Within r2SCAN+SOC, cubic ordered Hf₀.₂₅Zr₀.₇₅RuSb in P4̄3m, cubic is found to have a mean atomic volume of 20.9 Å³/atom.

Within GAM, Rb2AuCl in R-3m is found to have an electron effective mass m* of 0.43 m₀.